Relaxed structures from a DFT study of these cases:
- a 2-atom Re cluster on bare ZrN(100)
- a single Re adatom on bare ZrN(100)
- a 3-atom Re cluster on bare ZrN(100)
- a 4-atom Re cluster on bare ZrN(100)
- a 5-atom Re cluster on bare ZrN(100)
- a 6-atom Re cluster on bare ZrN(100)

They can include metastable forms and reference structures, such as a clean host or a free molecule. Learned potentials proposed many of the starting structures, and made any amorphous part.

A slab (N52Re3Zr52, net moment 4 μB), relaxed in r2SCAN+rVV10 with the first 52 atoms held:
107
Lattice="11.6696 0 0 0 11.6696 0 0 0 25.4" pbc="T T F"
N 0 0 2
Zr 2.244 0.449 2
N 4.488 0.898 2
Zr 6.732 1.346 2
N 8.977 1.795 2
Zr 11.221 2.244 2
N 1.795 2.693 2
Zr 4.04 3.142 2
N 6.284 3.591 2
Zr 8.528 4.04 2
N 10.772 4.488 2
Zr 1.346 4.937 2
N 3.591 5.386 2
Zr 5.835 5.835 2
N 8.079 6.284 2
Zr 10.323 6.732 2
N 0.898 7.181 2
Zr 3.142 7.63 2
N 5.386 8.079 2
Zr 7.63 8.528 2
N 9.874 8.977 2
Zr 0.449 9.425 2
N 2.693 9.874 2
Zr 4.937 10.323 2
N 7.181 10.772 2
Zr 9.425 11.221 2
Zr 0 0 4.289
N 2.244 0.449 4.289
Zr 4.488 0.898 4.289
N 6.732 1.346 4.289
Zr 8.977 1.795 4.289
N 11.221 2.244 4.289
Zr 1.795 2.693 4.289
N 4.04 3.142 4.289
Zr 6.284 3.591 4.289
N 8.528 4.04 4.289
Zr 10.772 4.488 4.289
N 1.346 4.937 4.289
Zr 3.591 5.386 4.289
N 5.835 5.835 4.289
Zr 8.079 6.284 4.289
N 10.323 6.732 4.289
Zr 0.898 7.181 4.289
N 3.142 7.63 4.289
Zr 5.386 8.079 4.289
N 7.63 8.528 4.289
Zr 9.874 8.977 4.289
N 0.449 9.425 4.289
Zr 2.693 9.874 4.289
N 4.937 10.323 4.289
Zr 7.181 10.772 4.289
N 9.425 11.221 4.289
Zr 2.243 0.426 6.578
N 4.488 0.898 6.625
Zr 6.734 1.37 6.578
N 8.972 1.809 6.605
Zr 11.213 2.238 6.575
N 1.796 2.688 6.617
Zr 4.045 3.154 6.56
Zr 8.509 4.051 6.57
N 10.768 4.487 6.626
Zr 1.351 4.948 6.561
N 3.585 5.379 6.623
Zr 5.829 5.841 6.622
Zr 10.323 6.732 6.589
Zr 3.148 7.624 6.622
N 5.391 8.086 6.623
Zr 7.625 8.517 6.561
N 9.878 8.978 6.626
Zr 0.467 9.414 6.57
Zr 4.931 10.312 6.56
N 7.18 10.777 6.617
Zr 9.433 11.227 6.575
N 0.004 11.656 6.605
N 6.277 3.597 6.658
N 8.081 6.291 6.661
N 0.895 7.174 6.661
N 2.7 9.868 6.658
N 5.829 5.841 8.73
N 3.148 7.625 8.73
Zr 11.659 0.002 8.776
Zr 4.488 0.898 8.783
Zr 8.987 1.794 8.777
Zr 1.766 2.649 8.77
N 4.003 3.095 8.845
Zr 10.771 4.47 8.783
N 1.313 4.885 8.846
N 7.664 8.58 8.847
Zr 9.876 8.995 8.783
N 4.973 10.37 8.846
Zr 7.21 10.816 8.77
N 2.249 0.433 8.932
N 6.728 1.362 8.932
N 11.21 2.244 8.929
Zr 6.286 3.588 8.912
N 8.538 4.033 8.861
Zr 3.537 5.308 8.926
Zr 8.086 6.286 8.917
N 10.323 6.732 8.943
Zr 0.891 7.179 8.917
Zr 5.44 8.157 8.925
N 0.438 9.431 8.861
Zr 2.69 9.878 8.911
N 9.436 11.221 8.929
Re 5.598 5.989 10.754
Re 3.377 7.472 10.754
Re 4.478 6.717 12.656

A slab (N52Re3Zr52), relaxed in RPBE with the first 52 atoms held:
107
Lattice="11.6696 0 0 0 11.6696 0 0 0 25.4" pbc="T T F"
N 0 0 2
Zr 2.244 0.449 2
N 4.488 0.898 2
Zr 6.732 1.346 2
N 8.977 1.795 2
Zr 11.221 2.244 2
N 1.795 2.693 2
Zr 4.04 3.142 2
N 6.284 3.591 2
Zr 8.528 4.04 2
N 10.772 4.488 2
Zr 1.346 4.937 2
N 3.591 5.386 2
Zr 5.835 5.835 2
N 8.079 6.284 2
Zr 10.323 6.732 2
N 0.898 7.181 2
Zr 3.142 7.63 2
N 5.386 8.079 2
Zr 7.63 8.528 2
N 9.874 8.977 2
Zr 0.449 9.425 2
N 2.693 9.874 2
Zr 4.937 10.323 2
N 7.181 10.772 2
Zr 9.425 11.221 2
Zr 0 0 4.289
N 2.244 0.449 4.289
Zr 4.488 0.898 4.289
N 6.732 1.346 4.289
Zr 8.977 1.795 4.289
N 11.221 2.244 4.289
Zr 1.795 2.693 4.289
N 4.04 3.142 4.289
Zr 6.284 3.591 4.289
N 8.528 4.04 4.289
Zr 10.772 4.488 4.289
N 1.346 4.937 4.289
Zr 3.591 5.386 4.289
N 5.835 5.835 4.289
Zr 8.079 6.284 4.289
N 10.323 6.732 4.289
Zr 0.898 7.181 4.289
N 3.142 7.63 4.289
Zr 5.386 8.079 4.289
N 7.63 8.528 4.289
Zr 9.874 8.977 4.289
N 0.449 9.425 4.289
Zr 2.693 9.874 4.289
N 4.937 10.323 4.289
Zr 7.181 10.772 4.289
N 9.425 11.221 4.289
N 0 0 6.626
Zr 2.233 0.427 6.614
N 4.485 0.891 6.644
Zr 6.735 1.364 6.585
Zr 11.201 2.244 6.614
N 1.787 2.685 6.641
Zr 4.041 3.151 6.578
Zr 1.338 4.937 6.6
Zr 5.835 5.835 6.639
Zr 10.332 6.732 6.599
Zr 7.629 8.519 6.578
N 9.882 8.985 6.641
Zr 0.468 9.426 6.613
Zr 4.934 10.306 6.585
N 7.185 10.779 6.644
Zr 9.437 11.242 6.614
N 8.963 1.812 6.663
N 6.278 3.583 6.657
Zr 8.502 4.058 6.705
N 10.76 4.491 6.674
N 3.575 5.375 6.659
N 8.095 6.294 6.659
N 0.909 7.178 6.674
Zr 3.168 7.612 6.705
N 5.392 8.087 6.657
N 2.706 9.858 6.663
N 5.835 5.835 8.738
Zr 0 0 8.833
Zr 4.463 0.857 8.815
Zr 1.756 2.64 8.821
Zr 9.914 9.03 8.821
Zr 7.207 10.813 8.815
N 6.698 1.319 8.944
Zr 8.989 1.779 8.885
N 3.986 3.068 8.903
Zr 10.791 4.479 8.886
Zr 0.878 7.19 8.886
N 7.683 8.602 8.903
Zr 2.681 9.891 8.885
N 4.972 10.351 8.944
N 2.236 0.433 9.013
N 11.207 2.241 9.005
Zr 6.213 3.503 8.993
N 8.488 4.066 8.957
N 1.318 4.886 8.958
Zr 3.524 5.286 8.996
Zr 8.146 6.383 8.996
N 10.351 6.784 8.958
N 3.182 7.604 8.957
Zr 5.457 8.166 8.993
N 0.463 9.428 9.005
N 9.433 11.236 9.013
Re 5.835 5.835 10.701
Re 7.883 4.471 10.878
Re 3.787 7.198 10.878

A slab (N52Re3Zr52), relaxed in PBEsol with the first 52 atoms held:
107
Lattice="11.6696 0 0 0 11.6696 0 0 0 25.4" pbc="T T F"
N 0 0 2
Zr 2.244 0.449 2
N 4.488 0.898 2
Zr 6.732 1.346 2
N 8.977 1.795 2
Zr 11.221 2.244 2
N 1.795 2.693 2
Zr 4.04 3.142 2
N 6.284 3.591 2
Zr 8.528 4.04 2
N 10.772 4.488 2
Zr 1.346 4.937 2
N 3.591 5.386 2
Zr 5.835 5.835 2
N 8.079 6.284 2
Zr 10.323 6.732 2
N 0.898 7.181 2
Zr 3.142 7.63 2
N 5.386 8.079 2
Zr 7.63 8.528 2
N 9.874 8.977 2
Zr 0.449 9.425 2
N 2.693 9.874 2
Zr 4.937 10.323 2
N 7.181 10.772 2
Zr 9.425 11.221 2
Zr 0 0 4.289
N 2.244 0.449 4.289
Zr 4.488 0.898 4.289
N 6.732 1.346 4.289
Zr 8.977 1.795 4.289
N 11.221 2.244 4.289
Zr 1.795 2.693 4.289
N 4.04 3.142 4.289
Zr 6.284 3.591 4.289
N 8.528 4.04 4.289
Zr 10.772 4.488 4.289
N 1.346 4.937 4.289
Zr 3.591 5.386 4.289
N 5.835 5.835 4.289
Zr 8.079 6.284 4.289
N 10.323 6.732 4.289
Zr 0.898 7.181 4.289
N 3.142 7.63 4.289
Zr 5.386 8.079 4.289
N 7.63 8.528 4.289
Zr 9.874 8.977 4.289
N 0.449 9.425 4.289
Zr 2.693 9.874 4.289
N 4.937 10.323 4.289
Zr 7.181 10.772 4.289
N 9.425 11.221 4.289
Zr 6.735 1.363 6.531
Zr 4.04 3.15 6.524
Zr 1.337 4.939 6.542
Zr 10.333 6.731 6.542
Zr 7.63 8.52 6.524
Zr 4.935 10.307 6.531
N 0 0 6.573
Zr 2.233 0.426 6.551
N 4.484 0.889 6.585
N 8.964 1.81 6.604
Zr 11.2 2.244 6.552
N 1.785 2.683 6.585
N 6.277 3.58 6.59
Zr 8.501 4.058 6.637
N 10.761 4.491 6.613
N 3.571 5.374 6.592
Zr 5.835 5.835 6.568
N 8.098 6.296 6.592
N 0.909 7.179 6.613
Zr 3.169 7.612 6.637
N 5.392 8.09 6.591
N 9.885 8.987 6.585
Zr 0.47 9.425 6.552
N 2.705 9.86 6.604
N 7.186 10.78 6.585
Zr 9.436 11.243 6.551
N 5.835 5.835 8.632
Zr 0 0 8.73
Zr 4.464 0.858 8.718
Zr 1.757 2.643 8.722
Zr 9.913 9.027 8.722
Zr 7.205 10.812 8.718
N 6.696 1.318 8.835
Zr 8.984 1.782 8.778
N 3.981 3.062 8.801
Zr 10.79 4.481 8.78
N 1.316 4.881 8.845
N 10.354 6.789 8.845
Zr 0.88 7.188 8.779
N 7.688 8.608 8.801
Zr 2.685 9.888 8.778
N 4.973 10.352 8.835
N 2.233 0.429 8.883
N 11.204 2.241 8.883
Zr 6.205 3.499 8.864
N 8.479 4.071 8.853
Zr 3.522 5.277 8.866
Zr 8.148 6.393 8.866
N 3.191 7.598 8.853
Zr 5.465 8.171 8.864
N 0.466 9.429 8.883
N 9.436 11.241 8.883
Re 5.835 5.835 10.546
Re 7.868 4.482 10.714
Re 3.802 7.188 10.714

A slab (N52Re3Zr52, net moment 3.6 μB), relaxed in RPBE with the first 52 atoms held:
107
Lattice="11.6696 0 0 0 11.6696 0 0 0 25.4" pbc="T T F"
N 0 0 2
Zr 2.244 0.449 2
N 4.488 0.898 2
Zr 6.732 1.346 2
N 8.977 1.795 2
Zr 11.221 2.244 2
N 1.795 2.693 2
Zr 4.04 3.142 2
N 6.284 3.591 2
Zr 8.528 4.04 2
N 10.772 4.488 2
Zr 1.346 4.937 2
N 3.591 5.386 2
Zr 5.835 5.835 2
N 8.079 6.284 2
Zr 10.323 6.732 2
N 0.898 7.181 2
Zr 3.142 7.63 2
N 5.386 8.079 2
Zr 7.63 8.528 2
N 9.874 8.977 2
Zr 0.449 9.425 2
N 2.693 9.874 2
Zr 4.937 10.323 2
N 7.181 10.772 2
Zr 9.425 11.221 2
Zr 0 0 4.289
N 2.244 0.449 4.289
Zr 4.488 0.898 4.289
N 6.732 1.346 4.289
Zr 8.977 1.795 4.289
N 11.221 2.244 4.289
Zr 1.795 2.693 4.289
N 4.04 3.142 4.289
Zr 6.284 3.591 4.289
N 8.528 4.04 4.289
Zr 10.772 4.488 4.289
N 1.346 4.937 4.289
Zr 3.591 5.386 4.289
N 5.835 5.835 4.289
Zr 8.079 6.284 4.289
N 10.323 6.732 4.289
Zr 0.898 7.181 4.289
N 3.142 7.63 4.289
Zr 5.386 8.079 4.289
N 7.63 8.528 4.289
Zr 9.874 8.977 4.289
N 0.449 9.425 4.289
Zr 2.693 9.874 4.289
N 4.937 10.323 4.289
Zr 7.181 10.772 4.289
N 9.425 11.221 4.289
Zr 2.243 0.427 6.617
Zr 6.734 1.368 6.617
N 8.973 1.807 6.633
Zr 11.213 2.239 6.614
N 1.796 2.688 6.642
Zr 4.045 3.151 6.599
Zr 8.514 4.049 6.608
Zr 1.349 4.947 6.6
Zr 10.323 6.732 6.631
Zr 7.627 8.518 6.6
Zr 0.463 9.416 6.608
Zr 4.932 10.314 6.599
N 7.18 10.777 6.642
Zr 9.433 11.226 6.614
N 0.004 11.658 6.632
N 4.488 0.898 6.651
N 6.278 3.598 6.686
N 10.768 4.487 6.652
N 3.586 5.38 6.657
Zr 5.83 5.839 6.673
N 8.079 6.29 6.689
N 0.897 7.175 6.689
Zr 3.146 7.626 6.673
N 5.391 8.085 6.656
N 9.878 8.977 6.652
N 2.698 9.867 6.686
Zr 11.658 0.002 8.831
Zr 4.488 0.898 8.836
Zr 8.988 1.794 8.831
Zr 1.766 2.647 8.821
Zr 10.772 4.469 8.837
N 5.827 5.841 8.813
N 3.15 7.624 8.813
Zr 9.874 8.996 8.837
Zr 7.211 10.818 8.821
N 4.005 3.097 8.925
N 8.54 4.031 8.943
N 1.314 4.886 8.926
N 7.662 8.579 8.926
N 0.437 9.434 8.943
N 4.972 10.367 8.926
N 2.247 0.437 9.015
N 6.729 1.358 9.015
N 11.211 2.242 9.006
Zr 6.294 3.579 8.965
Zr 3.532 5.301 8.975
Zr 8.1 6.281 8.97
N 10.323 6.732 9.032
Zr 0.877 7.184 8.97
Zr 5.445 8.164 8.974
Zr 2.682 9.886 8.964
N 9.435 11.223 9.006
Re 5.596 5.99 10.852
Re 3.381 7.471 10.853
Re 4.483 6.722 12.79

A slab (N52Re3Zr52, net moment 3.1 μB), relaxed in PBEsol with the first 52 atoms held:
107
Lattice="11.6696 0 0 0 11.6696 0 0 0 25.4" pbc="T T F"
N 0 0 2
Zr 2.244 0.449 2
N 4.488 0.898 2
Zr 6.732 1.346 2
N 8.977 1.795 2
Zr 11.221 2.244 2
N 1.795 2.693 2
Zr 4.04 3.142 2
N 6.284 3.591 2
Zr 8.528 4.04 2
N 10.772 4.488 2
Zr 1.346 4.937 2
N 3.591 5.386 2
Zr 5.835 5.835 2
N 8.079 6.284 2
Zr 10.323 6.732 2
N 0.898 7.181 2
Zr 3.142 7.63 2
N 5.386 8.079 2
Zr 7.63 8.528 2
N 9.874 8.977 2
Zr 0.449 9.425 2
N 2.693 9.874 2
Zr 4.937 10.323 2
N 7.181 10.772 2
Zr 9.425 11.221 2
Zr 0 0 4.289
N 2.244 0.449 4.289
Zr 4.488 0.898 4.289
N 6.732 1.346 4.289
Zr 8.977 1.795 4.289
N 11.221 2.244 4.289
Zr 1.795 2.693 4.289
N 4.04 3.142 4.289
Zr 6.284 3.591 4.289
N 8.528 4.04 4.289
Zr 10.772 4.488 4.289
N 1.346 4.937 4.289
Zr 3.591 5.386 4.289
N 5.835 5.835 4.289
Zr 8.079 6.284 4.289
N 10.323 6.732 4.289
Zr 0.898 7.181 4.289
N 3.142 7.63 4.289
Zr 5.386 8.079 4.289
N 7.63 8.528 4.289
Zr 9.874 8.977 4.289
N 0.449 9.425 4.289
Zr 2.693 9.874 4.289
N 4.937 10.323 4.289
Zr 7.181 10.772 4.289
N 9.425 11.221 4.289
Zr 11.213 2.24 6.55
Zr 4.046 3.152 6.543
Zr 8.513 4.048 6.55
Zr 1.349 4.948 6.544
Zr 7.628 8.517 6.544
Zr 0.464 9.417 6.55
Zr 4.93 10.313 6.543
Zr 9.433 11.225 6.55
Zr 2.244 0.427 6.556
N 4.488 0.898 6.59
Zr 6.732 1.369 6.556
N 8.973 1.804 6.578
N 1.795 2.686 6.585
N 6.278 3.596 6.617
N 10.768 4.487 6.592
N 3.584 5.378 6.592
Zr 5.83 5.839 6.599
N 8.082 6.289 6.62
Zr 10.323 6.732 6.569
N 0.895 7.176 6.621
Zr 3.147 7.626 6.599
N 5.393 8.087 6.591
N 9.879 8.978 6.592
N 2.698 9.869 6.617
N 7.182 10.779 6.585
N 0.003 11.66 6.578
Zr 4.488 0.898 8.735
Zr 8.985 1.798 8.728
Zr 1.769 2.651 8.723
Zr 10.772 4.472 8.735
N 5.827 5.842 8.711
N 3.151 7.625 8.711
Zr 9.874 8.993 8.735
Zr 7.207 10.814 8.723
Zr 11.661 11.667 8.728
N 4.002 3.095 8.82
Zr 6.296 3.578 8.84
N 8.542 4.028 8.837
N 1.314 4.882 8.821
Zr 8.101 6.278 8.843
Zr 0.877 7.187 8.845
Zr 5.45 8.171 8.849
N 7.663 8.582 8.822
N 0.434 9.437 8.837
Zr 2.68 9.888 8.839
N 4.974 10.369 8.821
N 2.245 0.439 8.889
N 6.732 1.357 8.889
N 11.211 2.24 8.879
Zr 3.527 5.295 8.851
N 10.323 6.733 8.903
N 9.435 11.225 8.879
Re 5.583 5.995 10.692
Re 3.389 7.462 10.692
Re 4.471 6.705 12.594

A slab (N52Re4Zr52), relaxed in r2SCAN+rVV10 with the first 52 atoms held:
108
Lattice="11.6696 0 0 0 11.6696 0 0 0 25.4" pbc="T T F"
N 0 0 2
Zr 2.244 0.449 2
N 4.488 0.898 2
Zr 6.732 1.346 2
N 8.977 1.795 2
Zr 11.221 2.244 2
N 1.795 2.693 2
Zr 4.04 3.142 2
N 6.284 3.591 2
Zr 8.528 4.04 2
N 10.772 4.488 2
Zr 1.346 4.937 2
N 3.591 5.386 2
Zr 5.835 5.835 2
N 8.079 6.284 2
Zr 10.323 6.732 2
N 0.898 7.181 2
Zr 3.142 7.63 2
N 5.386 8.079 2
Zr 7.63 8.528 2
N 9.874 8.977 2
Zr 0.449 9.425 2
N 2.693 9.874 2
Zr 4.937 10.323 2
N 7.181 10.772 2
Zr 9.425 11.221 2
Zr 0 0 4.289
N 2.244 0.449 4.289
Zr 4.488 0.898 4.289
N 6.732 1.346 4.289
Zr 8.977 1.795 4.289
N 11.221 2.244 4.289
Zr 1.795 2.693 4.289
N 4.04 3.142 4.289
Zr 6.284 3.591 4.289
N 8.528 4.04 4.289
Zr 10.772 4.488 4.289
N 1.346 4.937 4.289
Zr 3.591 5.386 4.289
N 5.835 5.835 4.289
Zr 8.079 6.284 4.289
N 10.323 6.732 4.289
Zr 0.898 7.181 4.289
N 3.142 7.63 4.289
Zr 5.386 8.079 4.289
N 7.63 8.528 4.289
Zr 9.874 8.977 4.289
N 0.449 9.425 4.289
Zr 2.693 9.874 4.289
N 4.937 10.323 4.289
Zr 7.181 10.772 4.289
N 9.425 11.221 4.289
N 5.386 8.079 6.463
Zr 2.25 0.441 6.571
Zr 6.725 1.353 6.581
N 8.975 1.8 6.615
Zr 11.221 2.244 6.565
N 1.798 2.688 6.615
Zr 4.047 3.135 6.581
Zr 8.522 4.048 6.571
N 10.777 4.49 6.614
Zr 1.354 4.944 6.572
N 3.592 5.379 6.649
Zr 5.842 5.798 6.584
Zr 10.329 6.738 6.581
Zr 3.105 7.627 6.584
Zr 7.667 8.531 6.584
Zr 0.443 9.419 6.581
Zr 4.93 10.36 6.584
N 7.18 10.779 6.649
Zr 9.418 11.213 6.572
N 11.665 11.667 6.614
N 4.486 0.909 6.66
N 6.286 3.579 6.661
N 8.088 6.284 6.654
N 0.886 7.18 6.661
N 9.886 8.978 6.661
N 2.684 9.874 6.654
Zr 5.386 8.079 8.629
Zr 11.644 0.021 8.782
Zr 8.997 1.818 8.782
Zr 1.775 2.671 8.782
Zr 10.797 4.468 8.782
N 5.839 5.826 8.774
N 3.134 7.625 8.773
N 7.638 8.533 8.773
N 4.933 10.332 8.774
N 2.218 0.452 8.9
Zr 4.472 0.908 8.887
N 6.746 1.368 8.91
N 11.221 2.244 8.919
N 4.026 3.12 8.91
Zr 6.3 3.58 8.887
N 8.554 4.036 8.9
N 1.345 4.915 8.906
Zr 3.541 5.305 8.898
Zr 8.159 6.234 8.916
N 10.348 6.717 8.904
Zr 0.888 7.17 8.886
Zr 9.884 8.988 8.887
N 0.424 9.441 8.904
Zr 2.613 9.923 8.916
Zr 7.231 10.852 8.898
N 9.427 11.243 8.905
Re 5.731 6.405 10.722
Re 3.71 7.75 10.722
Re 7.063 8.407 10.721
Re 5.042 9.752 10.722

A slab (N52Re4Zr52, net moment 3.4 μB), relaxed in r2SCAN+rVV10 with the first 52 atoms held:
108
Lattice="11.6696 0 0 0 11.6696 0 0 0 25.4" pbc="T T F"
N 0 0 2
Zr 2.244 0.449 2
N 4.488 0.898 2
Zr 6.732 1.346 2
N 8.977 1.795 2
Zr 11.221 2.244 2
N 1.795 2.693 2
Zr 4.04 3.142 2
N 6.284 3.591 2
Zr 8.528 4.04 2
N 10.772 4.488 2
Zr 1.346 4.937 2
N 3.591 5.386 2
Zr 5.835 5.835 2
N 8.079 6.284 2
Zr 10.323 6.732 2
N 0.898 7.181 2
Zr 3.142 7.63 2
N 5.386 8.079 2
Zr 7.63 8.528 2
N 9.874 8.977 2
Zr 0.449 9.425 2
N 2.693 9.874 2
Zr 4.937 10.323 2
N 7.181 10.772 2
Zr 9.425 11.221 2
Zr 0 0 4.289
N 2.244 0.449 4.289
Zr 4.488 0.898 4.289
N 6.732 1.346 4.289
Zr 8.977 1.795 4.289
N 11.221 2.244 4.289
Zr 1.795 2.693 4.289
N 4.04 3.142 4.289
Zr 6.284 3.591 4.289
N 8.528 4.04 4.289
Zr 10.772 4.488 4.289
N 1.346 4.937 4.289
Zr 3.591 5.386 4.289
N 5.835 5.835 4.289
Zr 8.079 6.284 4.289
N 10.323 6.732 4.289
Zr 0.898 7.181 4.289
N 3.142 7.63 4.289
Zr 5.386 8.079 4.289
N 7.63 8.528 4.289
Zr 9.874 8.977 4.289
N 0.449 9.425 4.289
Zr 2.693 9.874 4.289
N 4.937 10.323 4.289
Zr 7.181 10.772 4.289
N 9.425 11.221 4.289
Zr 4.03 3.14 6.532
N 0.002 0.006 6.613
Zr 2.258 0.446 6.573
Zr 6.733 1.341 6.611
N 8.979 1.797 6.623
Zr 11.21 2.25 6.56
N 1.791 2.694 6.629
N 6.276 3.589 6.577
Zr 1.341 4.941 6.58
Zr 5.836 5.842 6.61
N 8.083 6.289 6.624
Zr 10.318 6.721 6.562
N 0.9 7.181 6.621
Zr 3.155 7.624 6.561
Zr 7.623 8.526 6.573
N 9.871 8.98 6.624
Zr 0.457 9.425 6.575
N 2.705 9.864 6.617
Zr 4.943 10.319 6.571
Zr 9.421 11.236 6.563
N 4.489 0.893 6.659
Zr 8.527 4.04 6.653
N 10.773 4.488 6.667
N 3.582 5.383 6.659
N 5.389 8.084 6.666
N 7.187 10.767 6.663
N 6.738 1.335 8.731
N 5.836 5.848 8.731
Zr 1.795 2.681 8.787
N 3.967 3.124 8.768
N 8.55 4.046 8.794
Zr 0.897 7.197 8.783
Zr 9.909 9.004 8.775
Zr 2.681 9.873 8.778
Zr 0.034 11.653 8.773
N 2.252 0.446 8.936
Zr 4.469 0.874 8.924
Zr 9.049 1.765 8.919
N 11.245 2.231 8.877
Zr 6.151 3.565 8.855
Zr 10.807 4.498 8.895
N 1.345 4.939 8.941
Zr 3.559 5.396 8.926
Zr 8.136 6.343 8.921
N 10.346 6.756 8.878
N 3.125 7.644 8.861
Zr 5.366 8.076 8.904
N 7.661 8.564 8.872
N 0.46 9.424 8.93
N 4.928 10.299 8.875
Zr 7.18 10.764 8.903
N 9.467 11.208 8.859
Re 6.842 1.657 10.693
Re 6.047 5.59 10.695
Re 8.098 3.959 10.787
Re 6.042 3.542 11.961

A slab (N52Re4Zr52), relaxed in RPBE with the first 52 atoms held:
108
Lattice="11.6696 0 0 0 11.6696 0 0 0 25.4" pbc="T T F"
N 0 0 2
Zr 2.244 0.449 2
N 4.488 0.898 2
Zr 6.732 1.346 2
N 8.977 1.795 2
Zr 11.221 2.244 2
N 1.795 2.693 2
Zr 4.04 3.142 2
N 6.284 3.591 2
Zr 8.528 4.04 2
N 10.772 4.488 2
Zr 1.346 4.937 2
N 3.591 5.386 2
Zr 5.835 5.835 2
N 8.079 6.284 2
Zr 10.323 6.732 2
N 0.898 7.181 2
Zr 3.142 7.63 2
N 5.386 8.079 2
Zr 7.63 8.528 2
N 9.874 8.977 2
Zr 0.449 9.425 2
N 2.693 9.874 2
Zr 4.937 10.323 2
N 7.181 10.772 2
Zr 9.425 11.221 2
Zr 0 0 4.289
N 2.244 0.449 4.289
Zr 4.488 0.898 4.289
N 6.732 1.346 4.289
Zr 8.977 1.795 4.289
N 11.221 2.244 4.289
Zr 1.795 2.693 4.289
N 4.04 3.142 4.289
Zr 6.284 3.591 4.289
N 8.528 4.04 4.289
Zr 10.772 4.488 4.289
N 1.346 4.937 4.289
Zr 3.591 5.386 4.289
N 5.835 5.835 4.289
Zr 8.079 6.284 4.289
N 10.323 6.732 4.289
Zr 0.898 7.181 4.289
N 3.142 7.63 4.289
Zr 5.386 8.079 4.289
N 7.63 8.528 4.289
Zr 9.874 8.977 4.289
N 0.449 9.425 4.289
Zr 2.693 9.874 4.289
N 4.937 10.323 4.289
Zr 7.181 10.772 4.289
N 9.425 11.221 4.289
N 5.386 8.079 6.504
Zr 2.25 0.442 6.61
Zr 6.726 1.354 6.621
N 8.976 1.8 6.641
Zr 11.221 2.244 6.601
N 1.797 2.689 6.64
Zr 4.046 3.135 6.621
Zr 8.522 4.047 6.61
N 10.776 4.489 6.64
Zr 1.353 4.944 6.611
Zr 5.839 5.801 6.623
Zr 10.33 6.738 6.621
Zr 3.108 7.627 6.623
Zr 7.664 8.531 6.623
Zr 0.442 9.42 6.621
Zr 4.933 10.357 6.623
Zr 9.419 11.214 6.611
N 11.666 11.668 6.64
N 4.487 0.906 6.688
N 6.285 3.583 6.688
N 3.592 5.38 6.681
N 8.086 6.284 6.684
N 0.889 7.18 6.688
N 9.883 8.978 6.688
N 2.686 9.874 6.684
N 7.18 10.778 6.681
Zr 5.386 8.079 8.697
Zr 11.646 0.021 8.834
Zr 8.997 1.817 8.834
Zr 1.775 2.671 8.834
Zr 10.796 4.468 8.834
N 5.84 5.825 8.847
N 3.132 7.625 8.847
N 7.64 8.532 8.848
N 4.933 10.333 8.848
Zr 4.473 0.911 8.94
Zr 6.299 3.578 8.94
Zr 0.885 7.168 8.939
Zr 9.887 8.99 8.939
N 2.217 0.456 8.98
N 6.748 1.372 8.991
N 11.221 2.244 8.993
N 4.024 3.117 8.991
N 8.555 4.032 8.98
N 1.34 4.912 8.984
Zr 3.538 5.302 8.959
Zr 8.162 6.232 8.97
N 10.349 6.717 8.989
N 0.423 9.441 8.989
Zr 2.611 9.926 8.97
Zr 7.234 10.856 8.959
N 9.432 11.246 8.984
Re 5.73 6.392 10.813
Re 3.698 7.745 10.814
Re 7.074 8.413 10.814
Re 5.041 9.766 10.813
